GW (G0W0@PBE) gives wurtzite GaN [P63mc] a calculated bandgap of 3.13 eV. When it is measured, the band gap is 3.5 eV (bulk).

PET-OMAD-S (machine-learned potential) gives GaAlSbAs [Pm] ((1,1) superlattice) a mean atomic volume of 25.7 Å^3/atom.

DFT-PBEsol gives CdMgZn2Se4 [P3m1] a ΔH_f of -0.75 eV atom⁻¹.

DFT-PBEsol predicts that HfGeSi4C6 [P3m1] (2 + 2 superlattice) has an orientationally averaged effective hole mass (harmonic average) of 0.640 m0.